- Cr (110)/MgF$_{2}$ (100): r2SCAN+rVV10 interfacial distance 1.91 Å
- CuAu(101) on Ta2O5(110) (B-type pentoxide structure): r2SCAN+rVV10 interfacial distance 2.18 Å